A surface O atom (bonded to Mo of the adsorbate; 4.3 Å above the adsorbate-free surface's top heavy atom) beside reacted MoF6 (split into F5MoO (with O from the slab, on Hf) and F (on Hf)) on hydroxylated m-HfO$_{2}$(001) at a bridging OH coverage of 7.6 nm⁻² (θ = 0.95 nm⁻²) was studied in PBEsol ΔSCF on r²SCAN+rVV10 geometries (remark: its lab check passed, but had no case like this; other products may be lower; less sure, as electrons probably drifted into a level that the hole pulls down), where its O 1s binding energy (referenced to the vacuum level of the adsorbate-free surface, calibrated to one measured line) equals 537.41 eV and its O 1s binding energy shift relative to the substrate peak equals 2.01 eV.
Within PBEsol ΔSCF on r²SCAN+rVV10 geometries, a surface O atom (bonded to Si, and to Mg of the adsorbate; 0.3 Å below the adsorbate-free surface's top heavy atom) beside the adsorbed product of the step O-Mg(EtCp)* + O3 → O-Mg(EtCpO3)* (earlier: Mg(EtCp)2 binds at O-H and loses EtCp as EtCpH) on SiO$_{2}$(101) (α-cristobalite, single SiOH: 4.9 nm⁻²) (θ = 0.61 nm⁻²) (remark: its lab check passed, but had no case like this; the product may have lower forms) is found to have an O 1s binding energy (referenced to the vacuum level of the adsorbate-free surface, calibrated to one measured line) of 535.82 eV and an O 1s binding energy shift relative to the substrate peak of -2.12 eV.